First-principles data

Q: What does DFT-r2SCAN give for Hf₈ON₂ (space group C2/m, no. 12)?
A: The ratio of the second-largest to the largest principal plasma energy is 0.95, the solar-weighted absorptance of a planar surface is 48 %, the T_vis (daylight, 10 nm thick film) is 29 %, the localised surface plasmon Q factor (−ε1/ε2) for 633 nm light is 0.00, the R(633 nm) is 47 % and the polarised reflectance contrast ΔR at 633 nm is 8 points.

Q: What does DFT-r2SCAN give for a SrBa₂TeO₆(101̄1) slab (space group R3̄, no. 148) (remark: perhaps lowered by a distortion)?
A: The γ_surf is 1.08 J/m2.

Q: What does DFT-HSE06 give for NiTlNaF₆ (space group P3̄1c, no. 163) (remark: the magnetic order is undecided)?
A: The largest atomic magnetic moment is 1.76 μB, the volume magnetization μ0M is 0.18 T and the energy of the lowest non-ferromagnetic order relative to the ferromagnetic state is 0.0 meV per magnetic atom.

Task: estimate the optB86b-vdW result for Ga₂PdLu (space group Cmcm, no. 63).
Answer: computed VBM–CBM gap 0.00 eV